First-principles data

compound	space group	case	experiment	theory	remark	result
CrNi2	I4/mmm	(001) surface, 5.3 Å film	-	HSE06	-	workfunction 4.14 eV
Mg2Cd2Se3Te	R3m	Bi substituting for Te, 1 in 4	-	r2SCAN	doubtful: the moment doesn't fit the electron count, so bands are partly filled on this k-mesh	M_tot per cell 0.778 Bohr magnetons; maximum spin magnetic moment on a single atom 0.238 Bohr magnetons
ZrSi2	C2/c, No. 15	indium dopant on a zirconium site, 1 in 10	-	r2SCAN	-	ΔE_sub 5.11 eV
MgZrAg	P4/nmm	-	-	HSE06	-	electronic density of states near the Fermi level (within about 0.2 eV) 0.266 states/eV per atom
TaV3Ga2C2	P3m1	(11-20) surface, 7.4 Å film	-	r2SCAN+D3(BJ)-ATM	-	electronic density of states near the Fermi level (within about 0.2 eV) 0.657 states/eV per atom
Au5Sn2Sb2(010) surface	C2/m, No. 12	8.9 Å film	-	N12	-	electronic density of states near the Fermi level (within about 0.2 eV) 0.457 states/eV per atom
Cs2KRbIn4O4	P1	-	-	LDA	-	average volume per atom 24.1 Å³ per atom
Li2O	Fm-3m	Cd substituting for Li, 6.25% Cd	-	revTPSS	doubtful: the moment doesn't fit the electron count, so bands are partly filled on this k-mesh	M_tot per cell 0.530 Bohr magnetons; maximum spin magnetic moment on a single atom 0.081 Bohr magnetons
Ti2Ru	P4/mmm, No. 123	-	-	r2SCAN	-	electronic density of states near the Fermi level (within about 0.4 eV) 0.780 states/eV per atom
Hf3TiMo4N4	I4mm, No. 107	-	-	r2SCAN	-	v_t (polycrystal) 3.695 km/s; Debye temperature Θ_D from the average sound velocity 522.2 K
Sr2SnO4(110) surface	Cmce, No. 64	7.8 Å film	-	r2SCAN	-	surface energy 1.25 J m⁻²
TaNbMoP3	P3m1	Hf substituting for Ta, 1 in 4	-	PBEsol	-	ΔE_sub -0.45 eV
NbTeSeI2	C2/m, No. 12	ultrathin sheet, 1 layer	-	r2SCAN+D3(BJ)	-	E_vac − E_CBM 3.80 eV
CdO(10-10) surface	P6_3/m, No. 176	19.7 Å film	CdO (Fm-3m): mean surface energy 0.5 J/m² (rough surface enthalpy from heat of dissolution of powder, heat of solution calorimetry)	TM	doubtful: it includes the strain energy of another functional's geometry	surface energy 0.87 J m⁻²
Ca3PdAl3Ge2(10-10) surface	P-62m, No. 189	18.0 Å film	-	HSE06	-	workfunction 3.04 eV
YIn3N4	Pm-3m	neutral In-on-Y antisite, 32-atom cell, from the pure elements	-	r2SCAN	-	E_f 3.71 eV